Computed values

formula	space group	system	method	remark	result
NaLiTe	P4/nmm	(100) surface, 9.0 Å film	evGW0@r²SCAN	-	calculated minimum vertical band gap 4.229 eV
2H-WTe₂	No. 194	point defect Ca(W), 1 out of 8	r²SCAN-L	-	calculated highest occupied to lowest unoccupied eigenvalue gap 0.000 eV
In₂PSb	No. 156	point defect Si(P), 1 out of 9	HSE06	-	substitution energy 1.28 eV
VMoNi₁₄	No. 44	-	r²SCAN+rVV10	-	average volume per atom 10.7 A^3/atom
Rh2PtIn	I4/mmm	(100) surface, 4.0 Å film	PBEsol	-	electronic density of states near the Fermi level (within about 0.2 eV) 1.463 states/eV per atom
CaCo2P2	P4/nmm	(100) surface, 11.5 Å film	r2SCAN	-	calculated electronic band gap 0.00 eV
Al₃BN₂P₂	No. 156	neutral point defect V(N) (next to 1 B), 32 atoms per supercell, pure elements as reference	LDA	doubtful: it includes the strain energy of another functional's geometry	E_f 5.00 eV
Ti₂NbRu₆Al₃	No. 164	-	PET-MAD-S 1.6 (machine-learned potential)	-	lowest q = 0 optical phonon frequency ν_opt (minus sign if imaginary) 104.5 cm^-1
Sc3Ru2PdIn3	P-62m	-	HSE06	doubtful: it includes the strain energy of another functional's geometry	formation energy per atom -0.60 eV per atom
CrPd₂Au₆	No. 12	-	WC	not the ground state	electronic density of states near the Fermi level (within about 0.2 eV) 0.447 states/eV per atom; spin polarization around the Fermi energy 26.65 %; largest single-site spin moment (m_max) 3.757 μB
V₃Cr₃Ge₂ (10-10)	No. 155	7.5-Å-thick slab	HSE06	-	electronic density of states near the Fermi level (within about 0.2 eV) 0.434 states/eV per atom
Mg₂PdO₄	No. 65	-	PBEsol	-	G_VRH 73.18 GPa; polycrystalline Young's modulus (Hill) 181.6 GPa; Hill-averaged Poisson ratio 0.241
Hf₂Ge	No. 140	point defect Mg(Hf), 1 out of 16	vdW-DF3-opt2	-	electronic density of states near the Fermi level (within about 0.4 eV) 0.564 states/eV per atom
NbWV2O8	Cm	Cl substituting for O (site 4 of 8), 1 in 24	r²SCAN+rVV10	doubtful: it includes the strain energy of another functional's geometry	substitution energy 3.52 eV
CuCd₆InO₈	No. 111	point defect Na(Cd) (site 3 of 3), 1 out of 12	r²SCAN+D4	-	substitution energy -0.55 eV
ScHfN₂	No. 166	neutral point defect V(Sc), 28 atoms per supercell, pure elements as reference	PET-MAD-S 1.6 (machine-learned potential)	-	E_f 3.53 eV